* monolayer MoSTe stacked on monolayer MoTeS: r2SCAN+rVV10 with HSE06 band edges (remark: unreliable, as it has next to no gap) electron barrier from the lower sheet into the upper 1.13 eV
* In0.25Ga0.75As/In0.0625Al0.625Ga0.3125As0.875Sb0.125 on In0.25Ga0.75As(001): HSE06 with spin–orbit coupling electron barrier from the first layer into the second 0.698 eV, hole barrier from the first layer into the second 0.165 eV, calculated first layer's gap 0.883 eV, calculated second layer's gap 1.75 eV
* orthorhombic Lu₂Hf₂Ti₂Ga₃N₃ (#36), (310) slab: r2SCAN surface energy 1.61 J/m²
* film of trigonal TiSe₂(0001) on zinc-blende ZnTe(100), lattice match 2: r2SCAN+rVV10 (remark: this method failed a lab check: work of separation) work of separation 0.314 J/m²
* fcc Ag(111) contact to cubic Rb₂Te(111): r2SCAN+rVV10 with HSE06 band edges (remark: this method failed a lab check: a barrier's change between two metals on one substrate) electron barrier 0.498 eV, hole barrier 2.02 eV
* Mo2NiB2 (Immm): r2SCAN density 8.85 g/cm³, energy above competing phases -24 meV/atom, cohesive energy 6.16 eV/atom, states at Fermi level 0.35 per eV per atom [measured: density 8.4 g/cm³]
* NiGa–CdSe(0001) interface: r2SCAN interface energy 0.945 J/m²
* cubic Si(100)/monoclinic Cu₂SiS₃(010) junction: r2SCAN+rVV10 with HSE06 band edges valence offset (film less substrate) 0.631 eV, conduction offset (film less substrate) -0.760 eV
* orthorhombic CuTe(001) contact to hexagonal BN(0001): r2SCAN+rVV10 with HSE06 band edges (remark: this method failed a lab check: a barrier's change between two metals on one substrate) electron barrier 3.41 eV, hole barrier 2.10 eV
* Ir2GaAl (P4/mmm), partner: Cu(001), face: (0 0 1): a learned potential, on a structure that it relaxed and DFT didn't work of adhesion to Cu(001) by a learned potential, on a structure that it relaxed and DFT didn't 2.85 J/m²
* tetragonal Rb₂HgO₂(001)/rhombohedral Y₆WO₁₂(112̄0) junction: r2SCAN+rVV10 with HSE06 band edges valence offset (film less substrate) -0.249 eV, conduction offset (film less substrate) -1.27 eV
* film of hexagonal La(0001) on hexagonal ZnO(0001)A: r2SCAN+rVV10 shortest distance across 2.28 Å, interface dipole -0.556 eV
* C49 ZrSi₂(010) contact to hexagonal AlN(101̄0), lattice match 2: r2SCAN+rVV10 with HSE06 band edges (remark: this method failed a lab check: a barrier's change between two metals on one substrate) electron barrier 2.74 eV, hole barrier 2.91 eV
* film of cubic NaF(100) on monoclinic LuNbO₄(110), lattice match 3: r2SCAN+rVV10 work of separation 0.827 J/m², shortest distance across 2.15 Å, interface dipole -0.546 eV
* hexagonal PrIr₃Ga₂ (#191): r2SCAN (remark: 4f moments left out) net moment 0.00 μB per atom
* fcc Al(110) contact to cubic GaP(110): r2SCAN+rVV10 with HSE06 band edges (remark: this method failed a lab check: a barrier's change between two metals on one substrate) electron barrier 1.44 eV, hole barrier 0.777 eV [measured: Al on GaP: Schottky barrier for electrons 1.06 eV (300 K, n-type, highest reported value), Schottky barrier for holes 1.17 eV (interface Fermi level relative to valence band maximum)]
* film of rhombohedral MoS₂(0001) on hexagonal ZnO(0001)A: r2SCAN+rVV10 work of separation 0.606 J/m², shortest distance across 2.60 Å, interface dipole -0.198 eV
* film of C15 HfMo₂(110) on orthorhombic YAlO₃(001): r2SCAN+rVV10 shortest distance across 2.01 Å, interface dipole 0.700 eV
* CaCdHf2O6 (Pmc21): HSE06 calculated least direct gap 4.88 eV, calculated band gap with spin-orbit coupling 4.83 eV
* Bi–Ge(100) interface: r2SCAN with HSE06 band edges electron barrier 0.475 eV, hole barrier 0.177 eV
* P-3m1 MgBr2(0001) on F-43m BeS(111)A, fit 4: r2SCAN+rVV10 with HSE06 band edges valence offset (film less substrate) -1.78 eV, conduction offset (film less substrate) -0.403 eV
* cubic CdTe(110)/rhombohedral Al₂O₃(011̄2) junction: r2SCAN+rVV10 with HSE06 band edges valence offset (film less substrate) 3.09 eV, conduction offset (film less substrate) -3.81 eV
* tetragonal Co₂Rh₂Be₃Si (#115), (112) slab, non-spin-polarized: r2SCAN work function 4.94 eV
* monoclinic YSc₃O (#14): r2SCAN largest atomic moment 0.19 μB, magnetisation 0.00 T, size of the spin polarisation at Fermi level 0.00 %, lead of parallel spins over the best other order -7 meV per magnetic atom